Computed values

ordered Cs₀.₂₅Na₀.₂₅K₀.₅I (P2/m); SevenNet-l3i5 (machine-learned potential); bulk modulus 10 GPa
SrLaAgCu (F4̄3m); PET-OMat-S (machine-learned potential); shear modulus (VRH average) 19.29 GPa; VRH Young's modulus 50.19 GPa; single-crystal elastic constant C11 65.97 GPa; single-crystal elastic constant C12 29.99 GPa; single-crystal elastic constant C44 20.21 GPa; νH 0.301
Ca3Ga2O6 (I4/mmm); r2SCAN+D3(BJ)-ATM (remark: without LO-TO splitting); highest Γ-point phonon frequency 708 cm-1
Cd₅Hg₂S₆Se (Imm2); vdW-DF-C09 (remark: doubtful: it includes the strain energy of another functional's geometry); heat of formation -0.6 eV atom⁻¹
CaTlSbBr₂Cl₄ (C2), +3% uniaxial strain along [001]; hybrid DFT (HSE06); theoretical bandgap 3.7 eV
MnVCo6Al4 (I4/mmm); PET-OMat-S (machine-learned potential); volume 12 Å3/atom
BeHg₂O₃ (Imm2); MACE-MPA-0+D3(BJ) (machine-learned potential) (remark: without LO-TO splitting); highest Γ-point phonon frequency 695 cm-1
orthorhombic-II ZrO₂; DFT (r2SCAN); ε(0) 28 [measured: ZrO2 (phase not stated): static permittivity = 25 (approximate value)]
BaCaAu2Zn2 (C2/m); hybrid DFT (HSE06); volume 25 Å3/atom
Ga₇P₃As₄ (R3m); DFT-PBEsol; harmonic average of the effective mass of holes over crystal directions 0.145 m₀; shear modulus (VRH average) 47.13 GPa; VRH Young's modulus 117.0 GPa; single-crystal elastic constant C11 146.4 GPa; single-crystal elastic constant C12 44.39 GPa
ordered Co₂Ga₀.₅Al₀.₅Sn (Pmmm); DFT (r2SCAN); heat of formation 0.0 eV atom⁻¹
Hf₅ZrO₆ (P6̄); MACE-MPA-0 (machine-learned potential); volume 13 Å3/atom
BaCa4Cd (P4/mmm), +1.5% biaxial strain in the (001) plane; DFT-PBEsol (remark: without LO-TO splitting); highest Γ-point phonon frequency 174 cm-1
NaLi₂AgI₄ (I4̄2m); mBEEF; heat of formation -1.2 eV atom⁻¹
CdHgZn₅S₇ (R3m); DFT (r2SCAN) (remark: without LO-TO splitting); highest Γ-point phonon frequency 345 cm-1
Ta₃Ru₄Cu (Pmmm); DFT (r2SCAN); theoretical bandgap 0.0 eV
LiNbO3-type ZnTiO₃, +3% biaxial strain in the (0001) plane, other dimensions held; DFT (r2SCAN) (remark: without LO-TO splitting); highest Γ-point phonon frequency 739 cm-1
ramsdellite TiO₂, +2.4% biaxial strain in the (100) plane; GFN1-xTB (tight binding); total energy per atom referenced to zero strain 7.700 meV per atom; mean in-plane stress (negative in compression) 5.047 GPa
ordered Mg₀.₅Cd₀.₅Se₀.₅Te₀.₅ (R3m); DFT (r2SCAN); volume 31 Å3/atom
Pt₃Si (Pm3̄m); DFT (r2SCAN); lowest optical-branch frequency at the BZ center (negative for an imaginary mode) -115.6 cm-1
ordered AlP₀.₂As₀.₂Sb₀.₆ (R3m); HSE12+SOC; theoretical bandgap 1.1 eV
LaYOs₄ (F4̄3m); SevenNet-0 (machine-learned potential) (remark: without LO-TO splitting); highest Γ-point phonon frequency 175 cm-1
LaTiBN (P4/nmm); DFT (r2SCAN); ρ 5.714 g/cm^3; mean NN distance 1.988 angstrom; length of lattice vector a 3.770 angstrom; c lattice constant 8.652 angstrom; Ti-site bond length averaged over the 4 nearest neighbours 2.529 angstrom
Ti3VW2Rh3Ga3 (Imm2); PBEsol+DMFT (remark: not the ground state); maximum PM-phase persistent d-shell moment 2.847 Bohr magnetons; largest equal-time local magnetic moment of any d shell 3.143 Bohr magnetons
VTi₂SiC₄ (P3m1), on the lattice of TaTi2SiC4; DFT (r2SCAN); lowest optical-branch frequency at the BZ center (negative for an imaginary mode) 106.3 cm-1
CaWF6 (P312); DFT-PBEsol; heat of formation -2.8 eV atom⁻¹
BaAu₂ (P6/mmm); hybrid DFT (HSE06); lowest optical-branch frequency at the BZ center (negative for an imaginary mode) 48.51 cm-1
Rb2CdCl2Br2 (I4/mmm); SOGGA (remark: without LO-TO splitting); highest Γ-point phonon frequency 245 cm-1
ZrSi₃C₄ (Amm2); LC-ωPBE; theoretical bandgap 6.6 eV
Ba₂MgSe₂I₂ (I4/mmm), on the lattice of Ba2MgS2I2; DFT (r2SCAN) (remark: without LO-TO splitting); highest Γ-point phonon frequency 360 cm-1
CdInPSe (R3m), -1.5% uniaxial strain along [0001]; DFT-PBEsol; volume 26 Å3/atom
Zn5S2Se3 (Imm2); PET-MAD-S 1.6 (machine-learned potential); volume 21 Å3/atom